Formula & Theory & Remark & Adsorption energy (negative if bound) [eV] & Formation energy (against Mo(s), HF(g) and H2(g)) [eV] \\
\hline
MoF3(ads) on β-Mo2N(001) (Mo/N-term.) & RPBE//rev-vdW-DF2 & the same calculation in rev-vdW-DF2 missed its lab check & -3.32 & -2.37 \\